## Co₄BeSi₈ [Pm3̄m], double counting: fixed, bands: r2scan, kelvin: 600
r²SCAN+DMFT at 600 K with a fixed double counting, paramagnetic results
paramagnet's gap by DMFT: 0.0 eV
mass enhancement by DMFT: 1.08
electronic heat capacity coefficient γ by DMFT, per formula unit: 5.1 mJ/(mol K²)
paramagnet's largest lasting local moment along one axis by DMFT: 0.05 μB
largest instantaneous local moment along one axis by DMFT: 1.25 μB

## cubic calcium hexafluorozirconate
r2SCAN meta-GGA results
shear modulus: 24 GPa
Young's modulus: 64 GPa

## La₂SiN₂S₂ [P2₁/c]
r²SCAN+rVV10 results
energy of formation: -1.9 eV/atom

## SrCoPdP₂ [C2/m]
r2SCAN meta-GGA results
remark: the magnetic order is undecided
largest atomic moment: 0.88 μB
magnetisation: 0.00 T
size of the spin polarisation at Fermi level: 0.00 %
lead of parallel spins over the best other order: -0.5 meV per magnetic atom

## Y₂CoRu₂ [Cmce]
r2SCAN meta-GGA results
density: 7.47 g/cm³
energy above competing phases: 46 meV/atom
cohesive energy: 5.34 eV/atom
states at Fermi level: 0.57 per eV per atom

## TeSe₂ [C2]
diffusion Monte Carlo on cohesion (with LDA's fixed nodes) results
cohesive energy by diffusion Monte Carlo: 2.44 eV per atom

## Ni₂Sc₂O₅ [P1̄]
r²SCAN+U results
energy of formation: -2.7 eV/atom

## Sr2LaTaO6 [P21]
SCAN results
volume: 15 Å³/atom

## Ca₃C₃Se [P6̄m2]
r2SCAN meta-GGA results
volume: 19 Å³/atom

## arsenic trioxide (As₂O₃) [P4̄2₁c]
HSE06+D3 results
energy of formation: -1.1 eV/atom
measured: As2O3 (phase not stated): formation enthalpy = -157 kcal/mol (298 K)

## FeAg [P4/mmm]
r2SCAN meta-GGA results
energy of formation: 0.4 eV/atom

## HgSiSF₆ (100) [P1̄]
r2SCAN meta-GGA results
ionization energy: 7.7 eV

## MgBe₂N₂ [P4̄m2]
r2SCAN meta-GGA results
net moment: 0.0 μB/atom

## Cr3BO6 [Pnma]
r2SCAN meta-GGA results
density: 4.77 g/cm³
energy above competing phases: 20 meV/atom
cohesive energy: 5.83 eV/atom

## VAs₂O₅ [Cmc2₁]
r²SCAN+U results
spin polarisation of a current along its best direction: 0.00 %
largest altermagnetic splitting: 0.00 eV
mean altermagnetic splitting: 0.000 eV
lead of the best altermagnetic order over the best other: -0.5 meV per magnetic atom

## Pt₂TaTe₂ [P2₁/m]
the learned potential PET-MAD, at its own relaxed structure and not DFT's results
volume in a learned potential, at its own relaxed structure: 25.20 Å³ per atom
formation energy in a learned potential, at its own relaxed structures: -0.441 eV per atom
energy above rivals in a learned potential, at its own relaxed structures: 145 meV per atom

## MgTa2N4 [Cc]
B3LYP results
volume: 13 Å³/atom

## Cu₂OsTaO₆ [R3̄]
r²SCAN+U results
bulk modulus: 234 GPa

## FeGeF₇ [C222₁]
r²SCAN+U+rVV10 results
volume: 12 Å³/atom

## Zn₃Ge₃N₄ [P1]
r2SCAN meta-GGA results
net moment: 0.0 μB/atom

## PbInTiS₄ (101) [Pnma]
r2SCAN meta-GGA results
surface energy: 0.4 J/m2

## Cu₂TaO₄ [Pnma]
r²SCAN+rVV10 results
remark: the magnetic order is undecided
net moment: 0.1 μB/atom

## CoRhAs [Pnma]
DFT (PBEsol) results
density: 10.22 g/cm³
energy above competing phases: 138 meV/atom
states at Fermi level: 0.71 per eV per atom

## Mg₃TiSe₅ [C2/m]
r²SCAN+rVV10 results
energy of formation: -1.4 eV/atom

## Fe₂MoO₆ [Pbcn]
r²SCAN+U results
calculated band gap: 2.4 eV

## YCr₂Si₂ [I4/mmm]
r2SCAN meta-GGA results
bulk modulus: 101 GPa

## Ti₃CSb [Cmcm]
r²SCAN+rVV10 results
energy of formation: -0.8 eV/atom

## MgNiPd₂ (111) [P4/mmm]
r2SCAN meta-GGA results
work function: 4.2 eV

## wurtzite magnesium oxide [P6₃mc]
r²SCAN+U results
density: 2.84 g/cm³
measured: MgO (periclase, Fm-3m): density = 3.58 g/cm³ (298 K)

## SnTeS₄ [P2/m]
derived from the RPA on formation and cohesion (on r²SCAN's orbitals) results
formation energy per S atom by the RPA: -0.27 eV

## zinc thioaluminate (ZnAl₂S₄) [P2₁]
r2SCAN meta-GGA results
density: 2.36 g/cm³
energy above competing phases: 128 meV/atom
cohesive energy: 4.00 eV/atom
measured: ZnAl2S4 (wurtzite, P63mc): density = 2.727 g/cm³ (calculated from lattice parameters)

## germanium phosphide (GeP) [Fm3̄m]
r²SCAN+rVV10 results
shear modulus: 71 GPa
Young's modulus: 172 GPa